First-principles data

## trigonal SrLuPt2Ga2 (space group P-3m1, No. 164)
MACE-MPA-0 (machine-learned potential) results
remark: without LO-TO splitting
maximum zone-center phonon frequency (no LO-TO splitting): 174 cm-1

## cubic Cs3SO4H (space group P-43m, No. 215)
r2SCAN results
effective mass of electrons: 0.54 m0

## B2 AuMg (space group Pm-3m, No. 221), +1.5% biaxial strain parallel to (001)
AM05 results
N(E) within ~0.2 eV of EF: 0.284 states/eV per atom
average electron speed at the Fermi level: 13.37 10⁵ m/s

## orthorhombic ordered Sn0.5Ge0.4Si0.1 (space group Imm2, No. 44), under 4 GPa pressure
SG4 results
V/N: 26.2 Å³ per atom